Relaxed structures from a DFT study of interstitial H at the coincidence interface of Al3Sc(111) with N-terminated wurtzite AlN(000-1)

They can include metastable forms and reference structures, such as a clean host or a free molecule. Learned potentials proposed many of the starting structures, and made any amorphous part.

A slab (Al133HN52Sc27, net moment 5.4 μB), relaxed in r2SCAN with the first 42 atoms held:
213
Lattice="11.5584 0 0 -5.7792 10.0099 0 0 0 37.7" pbc="T T F"
N 8.093 0.797 13.529
N -0.288 1.554 13.53
Al 9.463 2.091 13.466
N 9.018 3.924 13.533
N 5.02 0.044 13.587
N 2.839 2.342 13.647
N 5.932 3.157 13.574
N 0.586 4.606 13.583
N 3.678 5.422 13.57
N 6.767 6.238 13.65
N -1.651 6.96 13.588
N 1.432 7.695 13.643
N 4.521 8.515 13.576
N -3.883 9.276 13.588
Al 3.24 0.523 14.183
Al 6.345 1.363 14.18
Al 1.031 2.829 14.208
Al 4.173 3.673 14.19
Al 7.252 4.425 14.202
Al -1.172 5.153 14.186
Al 1.919 5.875 14.188
Al 4.947 6.727 14.184
Al -3.413 7.491 14.183
Al -0.34 8.261 14.179
Al 2.761 9.023 14.195
Al 5.872 9.765 14.184
Al -2.12 7.066 16.731
Al -3.563 9.593 16.725
Al -0.656 9.577 16.728
Al 6.552 2.018 16.8
Al 0.74 2.106 16.828
Sc 3.612 2.074 16.824
Al 5.075 4.538 16.765
Al 7.989 4.525 16.83
Al -0.712 4.599 16.801
Al 2.209 4.629 16.763
Sc 6.587 7.032 16.822
Sc 0.801 7.121 16.827
Al 3.72 7.064 16.758
Al 2.271 9.589 16.826
Al 5.16 9.605 16.795
Sc 9.444 2.069 16.915
H 1.881 5.929 5.303
N 1.896 5.931 6.327
N 3.243 0.549 6.542
N 4.122 3.635 6.534
N 5.003 6.716 6.501
N -3.434 7.48 6.543
N -0.324 8.244 6.521
N 6.351 1.312 6.55
N 1.002 2.853 6.587
N 7.239 4.4 6.553
N -1.206 5.173 6.563
N 2.786 9.014 6.559
N 5.897 9.799 6.613
Al 5.074 0.012 6.836
N 9.463 2.09 6.813
Al 3.705 5.479 6.849
Al -1.602 6.953 6.845
Al 4.619 8.491 6.845
Al 8.088 0.832 6.872
Al -0.293 1.567 6.859
Al 2.735 2.361 6.865
Al 5.917 3.055 6.857
Al 9.065 3.912 6.875
Al 0.531 4.615 6.856
Al 6.724 6.217 6.852
Al 1.398 7.729 6.855
Al -3.928 9.295 6.878
N 4.984 0.036 8.81
Al 9.453 2.082 8.83
N 2.843 2.329 8.799
N 5.895 3.168 8.796
N 0.597 4.691 8.805
N 3.643 5.406 8.784
N 6.804 6.214 8.793
N -1.682 6.984 8.816
N 1.469 7.701 8.782
N 4.523 8.495 8.815
N -3.842 9.263 8.815
N 8.103 0.755 8.887
N 8.978 3.917 8.887
N -0.306 1.584 8.965
Al 6.318 1.327 9.182
Al 1.042 2.881 9.185
Al -1.196 5.191 9.196
Al 4.995 6.707 9.197
Al -0.328 8.25 9.199
Al 5.893 9.768 9.172
Al 3.245 0.541 9.295
Al 4.123 3.636 9.282
Al 7.22 4.434 9.289
Al 1.898 5.935 9.311
Al -3.425 7.478 9.295
Al 2.775 8.983 9.291
N 6.309 1.343 11.148
N 3.227 0.55 11.217
N 1.07 2.871 11.162
N 4.128 3.635 11.2
N 7.208 4.443 11.202
N -1.18 5.189 11.159
N 1.904 5.939 11.218
N 5.005 6.703 11.166
N -3.436 7.475 11.218
N -0.316 8.252 11.177
N 2.761 8.98 11.206
N 5.908 9.738 11.151
Al 8.073 0.779 11.542
Al -0.274 1.558 11.458
N 9.448 2.096 11.456
Al 5.015 0.04 11.638
Al 9.009 3.948 11.551
Al 0.576 4.634 11.647
Al -1.643 6.965 11.641
Al 4.555 8.501 11.637
Al 2.81 2.35 11.677
Al 5.908 3.131 11.655
Al 3.683 5.429 11.656
Al 6.767 6.224 11.679
Al 1.435 7.716 11.682
Al -3.891 9.273 11.656
Sc 0.805 0.429 19.223
Al 3.675 0.388 19.168
Sc 6.567 0.367 19.219
Al 9.471 0.384 19.203
Al -0.662 2.932 19.206
Al 2.207 2.933 19.171
Al 5.119 2.895 19.151
Al 7.976 2.897 19.205
Sc -2.148 5.419 19.225
Al 0.766 5.408 19.151
Sc 3.67 5.41 19.225
Al 6.543 5.381 19.172
Al -3.547 7.926 19.17
Al -0.683 7.912 19.167
Al 2.255 7.909 19.17
Al 5.121 7.923 19.151
Al 5.113 1.232 21.55
Sc -2.107 8.744 21.55
Al -0.654 1.238 21.568
Al 2.225 1.242 21.558
Al 8.005 1.233 21.564
Al -2.115 3.748 21.57
Al 3.666 3.745 21.557
Sc 6.547 3.733 21.557
Sc 0.782 3.752 21.55
Al -3.56 6.241 21.564
Al -0.671 6.244 21.554
Al 2.234 6.241 21.557
Al 5.117 6.24 21.564
Al -4.994 8.748 21.56
Al 0.784 8.74 21.552
Sc 3.677 8.739 21.552
Al 0.779 2.071 23.921
Sc 3.671 2.074 23.916
Al 6.564 2.081 23.932
Sc 9.452 2.074 23.934
Al -0.665 4.571 23.931
Al 2.229 4.577 23.922
Al 5.114 4.578 23.923
Al 8.003 4.572 23.93
Al -2.111 7.071 23.918
Sc 0.784 7.077 23.912
Al 3.679 7.07 23.916
Sc 6.563 7.073 23.943
Al -3.558 9.578 23.91
Al -0.66 9.583 23.913
Al 2.23 9.583 23.923
Al 5.12 9.581 23.919
Sc 0.78 0.395 26.278
Al 3.665 0.386 26.254
Sc 6.569 0.419 26.254
Al 9.463 0.417 26.311
Al -0.681 2.895 26.319
Al 2.234 2.894 26.289
Al 5.125 2.93 26.283
Al 8.002 2.917 26.326
Sc -2.106 5.403 26.288
Al 0.786 5.419 26.278
Sc 3.675 5.414 26.298
Al 6.568 5.382 26.317
Al -3.541 7.906 26.308
Al -0.671 7.915 26.257
Al 2.243 7.915 26.265
Al 5.121 7.911 26.305
Al 4.998 1.309 28.487
Al 0.79 8.654 28.481
Sc 0.794 3.745 28.6
Al -0.645 6.255 28.639
Al 2.193 1.215 28.687
Al 8.142 1.334 28.684
Al 3.661 3.787 28.709
Al -3.54 6.205 28.681
Al 2.246 6.241 28.684
Al 5.109 6.224 28.693
Al -4.976 8.747 28.669
Sc 3.659 8.747 28.655
Sc -2.056 8.77 28.684
Al -0.659 1.234 28.786
Al -2.08 3.737 28.8
Sc 6.536 3.712 28.788
Al 6.392 0.341 30.502
Sc 3.807 2 30.959
Al -0.469 4.675 31.026
Al -2.128 6.825 30.953
Al 3.698 7.024 31.029
Sc 6.578 6.995 31.009
Sc 0.782 7.275 30.951
Al 5.255 9.572 30.977
Al 0.847 2.034 31.054
Al 4.91 4.647 31.139
Al -3.65 9.583 31.084
Al 2.224 4.589 31.156

A slab (Al133HN52Sc27, net moment 5.2 μB), relaxed in r2SCAN with the first 42 atoms held:
213
Lattice="11.5584 0 0 -5.7792 10.0099 0 0 0 37.7" pbc="T T F"
N 8.093 0.797 13.529
N -0.288 1.554 13.53
Al 9.463 2.091 13.466
N 9.018 3.924 13.533
N 5.02 0.044 13.587
N 2.839 2.342 13.647
N 5.932 3.157 13.574
N 0.586 4.606 13.583
N 3.678 5.422 13.57
N 6.767 6.238 13.65
N -1.651 6.96 13.588
N 1.432 7.695 13.643
N 4.521 8.515 13.576
N -3.883 9.276 13.588
Al 3.24 0.523 14.183
Al 6.345 1.363 14.18
Al 1.031 2.829 14.208
Al 4.173 3.673 14.19
Al 7.252 4.425 14.202
Al -1.172 5.153 14.186
Al 1.919 5.875 14.188
Al 4.947 6.727 14.184
Al -3.413 7.491 14.183
Al -0.34 8.261 14.179
Al 2.761 9.023 14.195
Al 5.872 9.765 14.184
Al -2.12 7.066 16.731
Al -3.563 9.593 16.725
Al -0.656 9.577 16.728
Al 6.552 2.018 16.8
Al 0.74 2.106 16.828
Sc 3.612 2.074 16.824
Al 5.075 4.538 16.765
Al 7.989 4.525 16.83
Al -0.712 4.599 16.801
Al 2.209 4.629 16.763
Sc 6.587 7.032 16.822
Sc 0.801 7.121 16.827
Al 3.72 7.064 16.758
Al 2.271 9.589 16.826
Al 5.16 9.605 16.795
Sc 9.444 2.069 16.915
H -0.325 8.26 5.303
N -0.33 8.251 6.327
N 3.231 0.546 6.521
N 4.115 3.626 6.539
N -1.218 5.173 6.521
N 1.882 5.935 6.54
N 4.994 6.723 6.503
N -3.441 7.493 6.539
N 6.348 1.311 6.563
N 7.232 4.409 6.555
N 2.778 9.028 6.563
N 0.989 2.841 6.729
N 9.455 2.092 6.844
N 5.882 9.8 6.775
Al 5.01 0.079 6.855
Al 8.091 0.803 6.879
Al -0.317 1.567 6.898
Al 2.744 2.314 6.868
Al 5.916 3.057 6.866
Al 9.059 3.917 6.878
Al 0.506 4.617 6.862
Al 3.71 5.471 6.863
Al 6.718 6.229 6.858
Al -1.641 6.918 6.86
Al 1.459 7.766 6.873
Al 4.561 8.498 6.861
Al -3.902 9.327 6.884
N 2.866 2.332 8.815
N 5.894 3.167 8.802
N 0.578 4.716 8.819
N 3.648 5.407 8.805
N 6.803 6.218 8.795
N -1.658 7.012 8.787
N 1.405 7.722 8.786
N 4.5 8.464 8.845
N -3.831 9.247 8.832
N -0.772 10.005 8.799
N 8.092 0.776 8.921
Al 9.423 2.102 8.859
N 8.972 3.944 8.884
N -0.342 1.593 9.088
Al 1.054 2.894 9.105
Al 5.888 9.742 9.085
Al 6.313 1.323 9.192
Al -1.203 5.207 9.212
Al 4.995 6.703 9.227
Al 3.254 0.532 9.263
Al 4.124 3.634 9.299
Al 7.213 4.438 9.296
Al 1.888 5.95 9.296
Al -3.421 7.48 9.3
Al -0.338 8.254 9.317
Al 2.757 8.992 9.261
N 1.075 2.888 11.135
N 5.905 9.725 11.127
N 3.228 0.548 11.204
N 6.293 1.343 11.154
Al -0.297 1.566 11.23
N 4.127 3.637 11.211
N 7.204 4.445 11.206
N -1.187 5.198 11.162
N 1.902 5.949 11.212
N 5.006 6.699 11.181
N -3.432 7.468 11.22
N -0.325 8.252 11.226
N 2.75 8.98 11.197
N 9.429 2.106 11.446
Al 8.067 0.781 11.527
Al 9.003 3.952 11.559
Al 0.579 4.631 11.637
Al 4.553 8.509 11.62
Al -3.903 9.28 11.639
Al 5.002 0.052 11.657
Al 2.797 2.349 11.657
Al 5.903 3.133 11.659
Al 3.678 5.429 11.656
Al 6.766 6.225 11.685
Al -1.654 6.961 11.67
Al 1.442 7.717 11.695
Sc 0.803 0.43 19.223
Al 3.675 0.388 19.169
Sc 6.566 0.367 19.22
Al 9.47 0.384 19.204
Al -0.664 2.932 19.207
Al 2.205 2.934 19.172
Al 5.118 2.895 19.152
Al 7.973 2.898 19.206
Sc -2.149 5.419 19.226
Al 0.765 5.407 19.151
Sc 3.668 5.409 19.227
Al 6.542 5.382 19.173
Al -3.548 7.926 19.17
Al -0.685 7.912 19.167
Al 2.254 7.909 19.17
Al 5.119 7.925 19.15
Al -0.655 1.239 21.568
Al 2.224 1.242 21.558
Al 5.112 1.232 21.55
Al 8.004 1.233 21.564
Al -2.117 3.748 21.57
Al 3.665 3.745 21.558
Sc 6.545 3.734 21.558
Sc 0.78 3.753 21.553
Al -3.561 6.241 21.565
Al -0.672 6.244 21.555
Al 2.233 6.241 21.559
Al 5.116 6.24 21.564
Al -4.995 8.748 21.56
Sc -2.108 8.744 21.55
Al 0.783 8.74 21.553
Sc 3.675 8.739 21.554
Al 0.778 2.072 23.922
Sc 3.669 2.074 23.916
Al 6.562 2.082 23.932
Sc 9.45 2.074 23.934
Al -0.666 4.571 23.932
Al 2.228 4.577 23.923
Al 5.112 4.578 23.924
Al 8.001 4.572 23.931
Al -2.113 7.071 23.919
Sc 0.782 7.077 23.912
Al 3.678 7.07 23.917
Sc 6.562 7.074 23.943
Al -3.559 9.578 23.911
Al -0.661 9.584 23.913
Al 2.229 9.583 23.924
Al 5.118 9.581 23.92
Sc 0.779 0.396 26.279
Al 3.664 0.387 26.256
Sc 6.567 0.419 26.254
Al 9.461 0.417 26.312
Al -0.682 2.896 26.319
Al 2.233 2.894 26.29
Al 5.124 2.93 26.284
Al 8 2.917 26.327
Sc -2.108 5.403 26.289
Al 0.785 5.42 26.279
Sc 3.673 5.414 26.299
Al 6.566 5.382 26.318
Al -3.543 7.907 26.308
Al -0.673 7.915 26.258
Al 2.241 7.915 26.266
Al 5.119 7.912 26.306
Al 4.997 1.309 28.488
Al 0.788 8.655 28.482
Sc 0.793 3.745 28.601
Al -0.647 6.256 28.64
Al 2.192 1.216 28.687
Al 8.14 1.334 28.685
Al 3.66 3.787 28.71
Al -3.541 6.206 28.681
Al 2.245 6.241 28.685
Al 5.107 6.225 28.694
Al -4.977 8.747 28.67
Sc 3.658 8.748 28.656
Sc -2.058 8.77 28.685
Al -0.661 1.234 28.787
Al -2.082 3.738 28.802
Sc 6.535 3.712 28.789
Al 6.391 0.342 30.504
Sc 3.806 2 30.96
Al -0.469 4.676 31.027
Al -2.129 6.825 30.954
Al 3.697 7.025 31.03
Sc 6.577 6.996 31.01
Sc 0.781 7.276 30.952
Al 5.253 9.571 30.978
Al 0.846 2.034 31.054
Al 4.908 4.648 31.14
Al -3.651 9.584 31.085
Al 2.223 4.59 31.156

A slab (Al133HN52Sc27, net moment 5.4 μB), relaxed in r2SCAN with the first 42 atoms held:
213
Lattice="11.5584 0 0 -5.7792 10.0099 0 0 0 37.7" pbc="T T F"
N 8.093 0.797 13.529
N -0.288 1.554 13.53
Al 9.463 2.091 13.466
N 9.018 3.924 13.533
N 5.02 0.044 13.587
N 2.839 2.342 13.647
N 5.932 3.157 13.574
N 0.586 4.606 13.583
N 3.678 5.422 13.57
N 6.767 6.238 13.65
N -1.651 6.96 13.588
N 1.432 7.695 13.643
N 4.521 8.515 13.576
N -3.883 9.276 13.588
Al 3.24 0.523 14.183
Al 6.345 1.363 14.18
Al 1.031 2.829 14.208
Al 4.173 3.673 14.19
Al 7.252 4.425 14.202
Al -1.172 5.153 14.186
Al 1.919 5.875 14.188
Al 4.947 6.727 14.184
Al -3.413 7.491 14.183
Al -0.34 8.261 14.179
Al 2.761 9.023 14.195
Al 5.872 9.765 14.184
Al -2.12 7.066 16.731
Al -3.563 9.593 16.725
Al -0.656 9.577 16.728
Al 6.552 2.018 16.8
Al 0.74 2.106 16.828
Sc 3.612 2.074 16.824
Al 5.075 4.538 16.765
Al 7.989 4.525 16.83
Al -0.712 4.599 16.801
Al 2.209 4.629 16.763
Sc 6.587 7.032 16.822
Sc 0.801 7.121 16.827
Al 3.72 7.064 16.758
Al 2.271 9.589 16.826
Al 5.16 9.605 16.795
Sc 9.444 2.069 16.915
H -5.658 9.806 5.319
N -5.653 9.79 6.344
N 3.238 0.554 6.517
N 4.13 3.631 6.539
N -1.208 5.161 6.544
N 1.897 5.939 6.54
N 5.009 6.722 6.498
N -3.432 7.482 6.531
N -0.325 8.255 6.542
N 6.36 1.313 6.629
N 1.013 2.848 6.551
N 7.243 4.405 6.554
N 2.796 9.032 6.598
N 9.46 2.081 6.811
Al 2.755 2.307 6.833
Al 0.528 4.607 6.839
Al 6.727 6.222 6.849
Al 4.538 8.478 6.848
Al 4.995 0.094 6.852
Al 8.106 0.78 6.867
Al -0.295 1.6 6.874
Al 5.926 3.063 6.875
Al 9.064 3.903 6.87
Al 3.725 5.473 6.856
Al -1.638 6.905 6.859
Al 1.495 7.782 6.868
Al -3.841 9.324 6.853
Al 9.468 2.081 8.83
N 2.842 2.359 8.801
N 5.893 3.179 8.808
N 0.593 4.665 8.809
N 3.662 5.424 8.802
N 6.821 6.208 8.789
N -1.666 7.007 8.8
N 1.424 7.697 8.803
N 4.602 8.519 8.802
N -3.903 9.259 8.783
N -0.772 10.006 8.821
N -0.27 1.534 8.865
N 8.991 3.917 8.886
N 8.122 0.796 8.976
Al 3.236 0.542 9.201
Al 6.325 1.329 9.162
Al 1.053 2.861 9.194
Al -1.192 5.191 9.189
Al 5.022 6.721 9.201
Al 2.799 8.992 9.18
Al 4.122 3.644 9.29
Al 7.229 4.43 9.292
Al 1.893 5.928 9.291
Al -3.432 7.49 9.283
Al -0.325 8.25 9.295
Al 5.906 9.761 9.311
N 6.3 1.349 11.146
N 3.226 0.546 11.176
N 1.06 2.861 11.162
N 4.13 3.638 11.207
N 7.217 4.443 11.204
N -1.178 5.198 11.152
N 1.906 5.934 11.209
N 5.015 6.708 11.168
N -3.43 7.479 11.208
N -0.317 8.251 11.217
N 2.774 8.965 11.161
N 5.913 9.754 11.208
Al 8.089 0.78 11.443
N 9.476 2.102 11.455
Al 9.017 3.948 11.549
Al 5.011 0.053 11.634
Al -0.258 1.565 11.558
Al 0.58 4.636 11.643
Al 4.544 8.496 11.644
Al 2.816 2.343 11.656
Al 5.91 3.13 11.654
Al 3.686 5.431 11.651
Al 6.773 6.224 11.681
Al -1.645 6.963 11.659
Al 1.453 7.718 11.674
Al -3.87 9.276 11.666
Sc 0.806 0.428 19.223
Al 3.676 0.388 19.168
Sc 6.568 0.367 19.22
Al 9.471 0.384 19.203
Al -0.661 2.932 19.205
Al 2.207 2.934 19.171
Al 5.12 2.895 19.151
Al 7.976 2.897 19.205
Sc -2.147 5.419 19.224
Al 0.766 5.409 19.151
Sc 3.67 5.41 19.225
Al 6.544 5.381 19.172
Al -3.547 7.926 19.17
Al -0.683 7.912 19.167
Al 2.255 7.909 19.17
Al 5.121 7.923 19.151
Al 5.114 1.232 21.55
Sc 0.782 3.753 21.55
Sc -2.106 8.744 21.55
Al -0.653 1.238 21.568
Al 2.225 1.242 21.558
Al 8.006 1.233 21.564
Al -2.115 3.748 21.57
Al 3.667 3.745 21.557
Sc 6.548 3.733 21.557
Al -3.56 6.241 21.564
Al -0.67 6.244 21.554
Al 2.234 6.241 21.557
Al 5.118 6.24 21.564
Al -4.993 8.748 21.56
Al 0.785 8.74 21.552
Sc 3.678 8.739 21.552
Al 0.78 2.071 23.921
Sc 3.672 2.074 23.916
Al 6.565 2.081 23.932
Sc 9.453 2.074 23.934
Al -0.664 4.571 23.931
Al 2.23 4.577 23.922
Al 5.114 4.578 23.923
Al 8.003 4.572 23.93
Al -2.111 7.071 23.918
Sc 0.785 7.077 23.912
Al 3.68 7.07 23.916
Sc 6.564 7.073 23.943
Al -3.557 9.578 23.91
Al -0.659 9.584 23.913
Al 2.231 9.583 23.924
Al 5.121 9.581 23.919
Sc 0.781 0.396 26.278
Al 3.666 0.387 26.255
Sc 6.569 0.419 26.254
Al 9.463 0.417 26.311
Al -0.68 2.896 26.318
Al 2.235 2.894 26.289
Al 5.126 2.931 26.283
Al 8.002 2.917 26.327
Sc -2.105 5.403 26.288
Al 0.787 5.42 26.278
Sc 3.675 5.414 26.297
Al 6.568 5.382 26.317
Al -3.541 7.907 26.308
Al -0.671 7.915 26.257
Al 2.243 7.916 26.265
Al 5.122 7.912 26.305
Al 4.998 1.31 28.487
Al 0.791 8.653 28.481
Sc 0.795 3.745 28.599
Al -0.645 6.255 28.64
Al 2.194 1.216 28.687
Al 8.143 1.334 28.685
Al 3.662 3.788 28.709
Al -3.539 6.206 28.68
Al 2.247 6.241 28.684
Al 5.11 6.225 28.693
Al -4.975 8.747 28.669
Sc 3.66 8.747 28.655
Sc -2.055 8.771 28.685
Al -0.659 1.234 28.785
Al -2.079 3.737 28.799
Sc 6.537 3.712 28.788
Al 6.391 0.34 30.502
Sc 3.808 2 30.959
Al -0.467 4.673 31.027
Al -2.127 6.822 30.953
Al 3.699 7.025 31.029
Sc 6.579 6.997 31.01
Sc 0.783 7.274 30.951
Al 5.254 9.572 30.976
Al 0.847 2.035 31.054
Al 4.911 4.648 31.139
Al -3.65 9.585 31.085
Al 2.225 4.59 31.156

A slab (Al133HN52Sc27, net moment 6.4 μB), relaxed in r2SCAN with the first 42 atoms held:
213
Lattice="11.5584 0 0 -5.7792 10.0099 0 0 0 37.7" pbc="T T F"
N 8.093 0.797 13.529
N -0.288 1.554 13.53
Al 9.463 2.091 13.466
N 9.018 3.924 13.533
N 5.02 0.044 13.587
N 2.839 2.342 13.647
N 5.932 3.157 13.574
N 0.586 4.606 13.583
N 3.678 5.422 13.57
N 6.767 6.238 13.65
N -1.651 6.96 13.588
N 1.432 7.695 13.643
N 4.521 8.515 13.576
N -3.883 9.276 13.588
Al 3.24 0.523 14.183
Al 6.345 1.363 14.18
Al 1.031 2.829 14.208
Al 4.173 3.673 14.19
Al 7.252 4.425 14.202
Al -1.172 5.153 14.186
Al 1.919 5.875 14.188
Al 4.947 6.727 14.184
Al -3.413 7.491 14.183
Al -0.34 8.261 14.179
Al 2.761 9.023 14.195
Al 5.872 9.765 14.184
Al -2.12 7.066 16.731
Al -3.563 9.593 16.725
Al -0.656 9.577 16.728
Al 6.552 2.018 16.8
Al 0.74 2.106 16.828
Sc 3.612 2.074 16.824
Al 5.075 4.538 16.765
Al 7.989 4.525 16.83
Al -0.712 4.599 16.801
Al 2.209 4.629 16.763
Sc 6.587 7.032 16.822
Sc 0.801 7.121 16.827
Al 3.72 7.064 16.758
Al 2.271 9.589 16.826
Al 5.16 9.605 16.795
Sc 9.444 2.069 16.915
N 3.24 0.551 6.542
N 4.124 3.631 6.534
N 1.892 5.927 6.54
N 5.008 6.716 6.501
N -3.433 7.481 6.542
N -0.328 8.248 6.52
N 6.351 1.312 6.553
N 0.998 2.846 6.59
N 7.237 4.399 6.554
N -1.214 5.17 6.566
N 2.786 9.017 6.559
N 5.895 9.795 6.615
Al 5.07 0.016 6.835
N 9.461 2.09 6.814
Al 0.518 4.604 6.849
Al -1.601 6.952 6.843
Al 4.616 8.488 6.845
Al 8.087 0.833 6.873
Al -0.296 1.562 6.859
Al 2.733 2.363 6.863
Al 5.918 3.053 6.857
Al 9.06 3.909 6.875
Al 3.721 5.473 6.853
Al 6.728 6.217 6.851
Al 1.394 7.744 6.859
Al -3.929 9.295 6.878
N 4.981 0.037 8.81
Al 9.452 2.083 8.833
N 2.843 2.329 8.798
N 5.895 3.166 8.797
N 0.59 4.684 8.816
N 3.657 5.402 8.799
N 6.806 6.215 8.793
N -1.682 6.985 8.814
N 1.465 7.715 8.797
N 4.523 8.494 8.816
N -3.842 9.263 8.815
N 8.104 0.757 8.889
N 8.976 3.917 8.888
N -0.307 1.581 8.965
Al 6.318 1.326 9.183
Al 1.042 2.874 9.185
Al -1.202 5.192 9.195
Al 5 6.709 9.203
Al -0.334 8.254 9.205
Al 5.893 9.766 9.172
Al 3.244 0.541 9.296
Al 4.126 3.63 9.287
Al 7.218 4.434 9.29
Al 1.899 5.936 9.291
Al -3.424 7.479 9.295
Al 2.779 8.988 9.296
N 6.309 1.343 11.149
N 3.227 0.55 11.218
N 1.07 2.87 11.162
N 4.128 3.632 11.203
N 7.208 4.443 11.202
N -1.182 5.19 11.159
N 1.904 5.939 11.21
N 5.007 6.704 11.169
N -3.436 7.475 11.218
N -0.317 8.253 11.18
N 2.762 8.981 11.209
N 5.908 9.738 11.151
Al 8.073 0.78 11.544
Al -0.274 1.557 11.46
N 9.448 2.096 11.456
Al 5.015 0.04 11.64
Al 9.009 3.947 11.551
Al 0.578 4.636 11.643
Al -1.644 6.965 11.643
Al 4.556 8.501 11.639
Al 2.809 2.349 11.678
Al 5.908 3.131 11.656
Al 3.682 5.429 11.652
Al 6.768 6.224 11.681
Al 1.436 7.714 11.678
Al -3.891 9.273 11.657
Sc 0.806 0.428 19.223
Al 3.676 0.388 19.168
Sc 6.567 0.367 19.221
Al 9.471 0.384 19.202
Al -0.662 2.932 19.205
Al 2.207 2.934 19.17
Al 5.12 2.895 19.151
Al 7.976 2.897 19.206
Sc -2.147 5.419 19.224
Al 0.766 5.408 19.151
Sc 3.67 5.409 19.225
Al 6.544 5.381 19.173
Al -3.547 7.926 19.17
Al -0.683 7.912 19.167
Al 2.255 7.909 19.17
Al 5.122 7.923 19.151
Sc 0.782 3.753 21.549
Sc -2.106 8.745 21.549
Al -0.654 1.238 21.567
Al 2.225 1.242 21.558
Al 5.114 1.232 21.551
Al 8.005 1.233 21.566
Al -2.115 3.748 21.57
Al 3.667 3.746 21.559
Sc 6.548 3.733 21.559
Al -3.56 6.242 21.563
Al -0.672 6.244 21.556
Al 2.235 6.242 21.558
Al 5.118 6.24 21.563
Al -4.993 8.748 21.559
Al 0.784 8.74 21.554
Sc 3.676 8.739 21.552
Al 0.78 2.07 23.916
Sc 3.671 2.075 23.916
Al 6.563 2.08 23.937
Sc 9.452 2.075 23.934
Al -0.662 4.571 23.931
Al 2.232 4.579 23.922
Al 5.116 4.579 23.929
Al 8.002 4.572 23.933
Al -2.11 7.071 23.918
Sc 0.786 7.077 23.913
Al 3.68 7.07 23.918
Sc 6.566 7.073 23.941
Al -3.556 9.577 23.909
Al -0.658 9.585 23.916
Al 2.231 9.583 23.928
Al 5.12 9.579 23.915
Sc 0.78 0.394 26.272
Al 3.666 0.386 26.253
Sc 6.57 0.417 26.267
Al 9.461 0.419 26.309
Al -0.682 2.892 26.31
Al 2.235 2.893 26.283
Al 5.129 2.934 26.286
Al 7.996 2.921 26.335
Sc -2.1 5.403 26.287
Al 0.785 5.423 26.278
Sc 3.671 5.419 26.309
Al 6.569 5.387 26.328
Al -3.54 7.901 26.308
Al -0.668 7.916 26.259
Al 2.244 7.915 26.267
Al 5.123 7.914 26.293
Al 4.995 1.316 28.485
Al 0.803 8.633 28.492
Sc 0.785 3.733 28.573
Sc 3.672 8.747 28.643
Al 2.196 1.206 28.674
Al 8.145 1.333 28.696
Al 3.649 3.767 28.7
Al -3.535 6.213 28.681
Al 2.263 6.229 28.725
Al 5.128 6.233 28.672
Al -0.64 6.254 28.651
Al -4.972 8.746 28.666
Sc -2.042 8.771 28.681
Al -0.656 1.232 28.78
Al -2.087 3.735 28.795
Sc 6.525 3.724 28.824
Al 6.379 0.33 30.491
Al 0.852 2.006 31.035
Sc 3.815 1.987 30.951
Al -0.501 4.662 31.005
Al -2.155 6.846 30.966
Sc 6.55 6.995 31.002
Sc 0.805 7.227 30.967
Al 5.255 9.565 30.972
Al 2.187 4.492 31.101
Al 3.676 7.096 31.116
Al -3.639 9.562 31.068
Al 4.847 4.687 31.171
H 2.404 7.576 32.127
